Calculated properties

NiAs-type MoN [#194] (+0.5% (0001) biaxial strain) was studied in LDA (VWN), where its average DOS within approximately ±0.2 eV of the Fermi level equals 0.486 states/eV per atom and its mean magnitude of the group velocity on the Fermi surface equals 6.832 10⁵ m/s.
Within DFT-PBE, PbZrO₂Se [#123] (remark: without LO-TO splitting) is found to have a highest-frequency Γ mode without LO–TO splitting of 381 cm-1.
Within DFT-PBE, Co₄Ta₂Nb₂Si₇ [#139] is found to have a lattice parameter along the a axis of 12.57 Å and a c lattice constant of 4.981 Å.
Within DFT-PBEsol, GeSi2O6 [C222] (-1.5% biaxial strain in the (001) plane, other dimensions held) is found to have a CBM effective mass of 0.70 m_0.
SnSi₄ [#8] (+1% (010) biaxial strain) was studied in GFN1-xTB (tight binding), where its volume per atom equals 24 Å^3/atom.
calcite-type FeCO₃ was studied in DFT-r2SCAN, where its average DOS within approximately ±0.2 eV of the Fermi level equals 0.832 states/eV per atom, its DOS spin polarization near EF equals -100 % and its largest single-site spin moment (m_max) equals 3.584 μB. Measurements on it find an ordered moment of 5 μB (calcite type, for Fe, neutron diffraction).
Ti₂SiGe [#12] (+2% biaxial (001) strain at constant perpendicular cell length) was studied in DFT-PBE, where its lowest zone-center optical phonon frequency (negative if imaginary) equals 23.99 cm-1.
AlVO₄ [#186] (same cell size and shape as AlPO₄) was studied in DFT-PBE, where its computed lowest direct bandgap equals 3.939 eV.